First-principles data

## polar orthorhombic (Pca21) HfO$_2$, ε$_{biax}$ = +1%, (011) film, monodomain, axes: 1 long, 3 along P (P = 0 in fluorite)
r²SCAN+rVV10 results
remark: not checked against measurements
e33 piezoelectric coefficient: -1.48 C/m2
e31 piezoelectric coefficient: -2.05 C/m2
e32 piezoelectric coefficient: -1.59 C/m2
e15 piezoelectric coefficient: -0.36 C/m2
e24 piezoelectric coefficient: 0.59 C/m2

## wurtzite AlN:O with 6.25% anion-site substitution and 2.08% of cation sites vacant for charge compensation, (0001) film at +3% biaxial strain, Al47N45O3 cell, single domain
r²SCAN+rVV10 results
remark: not checked against measurements
e33 piezoelectric coefficient: 2.14 C/m2
e31 piezoelectric coefficient: -0.54 C/m2
e15 piezoelectric coefficient: -0.13 C/m2
substrate-clamped piezoelectric coefficient (e$_{31}$,f): -1.35 C/m2